Calculated properties

Crystal  Case  Theory  Remark  Thermochemical threshold energy at 0 K [eV]
gas-phase dissociative electron attachment e⁻ + Hf(OMe)4(NCMe) → Hf(OMe)3(NCMe)⁻ + OCH3  NCMe: acetonitrile  PBE0-D3(BJ)//ωB97X-D3(BJ)  not checked against measurements  2.52
the gas-phase dissociative ionization e⁻ + LaH(OiPr)2 → La(OiPr)2 + H⁺ + 2 e⁻  -  ωB97M-V//ωB97X-D3(BJ)  not checked against measurements  16.33
gas-phase dissociative ionization e⁻ + AlMe2(NEt2) → AlMe2 + NEt2⁺ (rearranged) + 2 e⁻  -  CCSD(T)//ωB97X-D3(BJ)  not checked against measurements  9.24
gas-phase dissociative ionization e⁻ + SnMe(NMe2)3 → SnMe(NMe2)2 + NMe2⁺ (rearranged) + 2 e⁻  -  ωB97M-V//ωB97X-D3(BJ)  not checked against measurements  8.31
the gas-phase dissociative electron attachment e⁻ + SbCl2(NHtBu) → SbCl2⁻ + NHtBu  -  r2SCAN-D4//ωB97X-D3(BJ)  not checked against measurements; a ground state's spin is unsure  0.78
gas-phase dissociative electron attachment e⁻ + Pd(MeCp)(allyl) → Pd(allyl) + MeCp⁻  -  B2GP-PLYP-D3(BJ)//ωB97X-D3(BJ)  not checked against measurements  1.77
gas-phase dissociative ionization e⁻ + GeH(NMe2)2 → Ge(NMe2)2⁺ + H + 2 e⁻  -  CCSD(T)//ωB97X-D3(BJ)  not checked against measurements  8.71
gas-phase ion-pair formation e⁻ + AsMe2(NHtBu) → AsMe2⁻ + NHtBu⁺ (rearranged) + e⁻  -  r2SCAN-D4//ωB97X-D3(BJ)  not checked against measurements  6.94
gas-phase dissociative electron attachment e⁻ + MgCp2(OH2) → MgCp2⁻ + H2O  -  r2SCAN-D4//ωB97X-D3(BJ)  not checked against measurements  0.51
the gas-phase dissociative ionization e⁻ + Hf(CF3)(NMe2)3 → Hf(NMe2)3 + CF3⁺ + 2 e⁻  -  PBE0-D3(BJ)//ωB97X-D3(BJ)  not checked against measurements  12.65
gas-phase dissociative ionization e⁻ + MnCp(CO)(PF3) → MnCp(CO) + PF3⁺ + 2 e⁻  -  B2GP-PLYP-D3(BJ)//ωB97X-D3(BJ)  not checked against measurements; a ground state's spin is unsure; spin-contaminated  12.84
Cl⁻ + MoCl4(NH2)⁺ ion-pair channel of gas-phase MoCl5(NH2) under electron impact  -  CCSD(T)//ωB97X-D3(BJ)  not checked against measurements; some of this molecule's thresholds have a large triples correction  6.60
gas-phase dissociative ionization e⁻ + Ga(MeCp)Me → GaMe + MeCp⁺ + 2 e⁻  -  CCSD(T)//ωB97X-D3(BJ)  not checked against measurements; a ground state's spin is unsure  9.28
the gas-phase dissociative ionization e⁻ + CrO2(NMe2)2 → CrO2(NMe2) + NMe2⁺ (rearranged) + 2 e⁻  -  B2GP-PLYP-D3(BJ)//ωB97X-D3(BJ)  not checked against measurements; the double hybrid and the other functionals disagree; spin-contaminated  10.15
gas-phase dissociative ionization e⁻ + Ru(allyl)Cl(CO) → Ru(allyl)(CO)⁺ + Cl + 2 e⁻  -  CCSD(T)//ωB97X-D3(BJ)  not checked against measurements; some of this molecule's thresholds have a large triples correction  11.03
electron-impact ionization of the gaseous tetrahydrofuran adduct of LaCl3 yielding the THF cation, neutral LaCl3 and 2 electrons  thf: tetrahydrofuran  r2SCAN-D4//ωB97X-D3(BJ)  not checked against measurements  10.23
the gas-phase dissociative ionization e⁻ + AsH(NEtMe)2 → As(NEtMe)2⁺ + H + 2 e⁻  -  CCSD(T)//ωB97X-D3(BJ)  not checked against measurements  8.53
gas-phase dissociative electron attachment e⁻ + MnCp(CO)(NH3) → MnCp(CO)⁻ + NH3  -  r2SCAN-D4//ωB97X-D3(BJ)  not checked against measurements; a ground state's spin is unsure  -0.06
gas-phase ion-pair formation e⁻ + GaMe2(NMe2) → GaMe2⁻ + NMe2⁺ (rearranged) + e⁻  -  PBE0-D3(BJ)//ωB97X-D3(BJ)  not checked against measurements  8.27
gas-phase dissociative ionization e⁻ + NbPhCl4 → NbPhCl3 + Cl⁺ + 2 e⁻  -  r2SCAN-D4//ωB97X-D3(BJ)  not checked against measurements  16.37
gas-phase ion-pair production with cation rearrangement (e⁻ + MgH(NiPr2) → Mg(NiPr2)⁺ + H⁻ + e⁻)  -  CCSD(T)//ωB97X-D3(BJ)  not checked against measurements  8.74
gas-phase dissociative electron attachment e⁻ + Zr(NMe2)3(OSiH3) → Zr(NMe2)2(OSiH3) + NMe2⁻  -  B2GP-PLYP-D3(BJ)//ωB97X-D3(BJ)  not checked against measurements  3.42
dissociative electron attachment to gas-phase Mn(CF3)(CO)5 forming CF3⁻ and Mn(CO)5  -  r2SCAN-D4//ωB97X-D3(BJ)  not checked against measurements  0.71
neutral loss of NiPr2 on electron ionization of gaseous PCl2(NiPr2) (products: PCl2⁺ + NiPr2 + 2 e⁻)  -  ωB97M-V//ωB97X-D3(BJ)  not checked against measurements  11.64
gas-phase ion-pair formation e⁻ + VCl3(OSiMe3) → VCl2(OSiMe3)⁺ + Cl⁻ + e⁻  -  ωB97M-V//ωB97X-D3(BJ)  not checked against measurements  7.79
gas-phase dissociative electron attachment e⁻ + Hf(NMe2)(OEt) → Hf(NMe2) + OEt⁻  -  CCSD(T)//ωB97X-D3(BJ)  not checked against measurements  3.63
the gas-phase ion-pair formation e⁻ + WOCl4(py) → WOCl3(py)⁺ + Cl⁻ + e⁻  py: pyridine  B2GP-PLYP-D3(BJ)//ωB97X-D3(BJ)  not checked against measurements  6.30
gas-phase dissociative electron attachment e⁻ + PMe2(SiMe3) → PMe(SiMe3) + CH3⁻  -  PBE0-D3(BJ)//ωB97X-D3(BJ)  not checked against measurements  3.04
gas-phase dissociative ionization e⁻ + ZrCl3(hmds) → ZrCl2(hmds) + Cl⁺ + 2 e⁻  hmds: bis(trimethylsilyl)amido  ωB97M-V//ωB97X-D3(BJ)  not checked against measurements  17.95
dissociative electron attachment to gas-phase Fe(CO)3(PF3) forming PF3⁻ and Fe(CO)3  -  ωB97M-V//ωB97X-D3(BJ)  not checked against measurements; a ground state's spin is unsure  1.65
gas-phase dissociative ionization e⁻ + ZrCl4(NCMe) → ZrCl3(NCMe) + Cl⁺ + 2 e⁻  NCMe: acetonitrile  CCSD(T)//ωB97X-D3(BJ)  not checked against measurements  17.46
gas-phase DEA pathway of GeF4(NH3) with GeF4⁻ as the ionic fragment and NH3 as the neutral fragment  -  CCSD(T)//ωB97X-D3(BJ)  not checked against measurements  -0.56